Simulation summary

BaCdBiF (space group P4/nmm), (100) surface, 6.9 Å film by HISS+SOC → electron affinity 2.49 eV